Ge5Si3 in Pmm2 was studied in r2SCAN meta-GGA, where its E_f equals 0.01 eV/atom.
Within DFT (PBEsol), AsGaP2Sb2 in P3m1 is found to have an E_f of 0.14 eV/atom.